formula; space group; system; functional; remark; result; experiment
intermetallic LuScIn; No. 129; lattice fixed to that of LaScIn; r2SCAN; -; "average nearest-neighbour interatomic distance 3.130 Å; mean Lu-site bond distance (CN = 9) 3.481 Å"; -
ordered K2Se0.5Te0.5; No. 123; -; PET-MAD-S 1.6 (machine-learned potential); without LO-TO splitting; highest phonon wavenumber at q = 0 (without LO–TO splitting) 152 cm^-1; -
wolframite nickel tungstate; -; +1.5% biaxial (010) strain at constant perpendicular cell length; B1WC; not the ground state; calculated energy band gap 3.02 eV; unstrained NiWO4 (wolframite, P2/c): band gap = 2.97 eV
AgAlSn; F-43m; -; optPBE-vdW; -; cell volume per atom 23.0 Å3/atom; -
Mg6 S5 Se1; No. 12; -; r2SCAN; -; direction-averaged hole mass m_h (harmonic mean) 0.511 m_0; -
strontium lead selenide Sr3PbSe4; No. 47; -; HSE06; -; calculated energy band gap 2.52 eV; -
potassium barium tantalum oxide K2BaTa2O7; No. 139; external pressure of 8 GPa; PBEsol; -; cell volume per atom 13.7 Å3/atom; -
intermetallic Co7Al; No. 225; under uniaxial strain of +1.5% in the [001] direction; r2SCAN; without LO-TO splitting; highest phonon wavenumber at q = 0 (without LO–TO splitting) 379 cm^-1; -
lanthanum tin selenide La2SnSe; No. 123; -; MACE-MPA-0 (machine-learned potential); -; lowest ω_opt(Γ) (< 0 if imaginary) 58.90 cm^-1; -
aluminum selenide Al2Se5; No. 87; +2% strain along [100], no Poisson relaxation; r2SCAN; -; calculated minimum direct band gap 2.037 eV; -
ordered Sc2Te2.5S0.5; No. 2; -; PBEsol; -; ΔE_f -1.30 eV/atom; -
1T-platinum ditelluride; -; -1.6% equibiaxial strain in (0001); HSE06; -; lowest ω_opt(Γ) (< 0 if imaginary) 126.1 cm^-1; -
titanium chromium nitride TiCrN2; No. 123; -; AM05; -; "N(E) within ~0.4 eV of E_F 0.496 states/eV per atom; spin polarization near the Fermi level 24.59 %; maximum local spin moment 2.309 μB"; -
barium strontium gold arsenide BaSrAuAs; No. 216; -; PBEsol; -; cell volume per atom 28.4 Å3/atom; -
C1 Hf3 N1; No. 160; -; r2SCAN; -; electrical resistivity at 300 K 64.5 μΩ-cm; -
Cu6 S4 Se4 Sn1 W1; No. 44; +2.4% equibiaxial strain in (010); r2SCAN; -; cell volume per atom 21.6 Å3/atom; -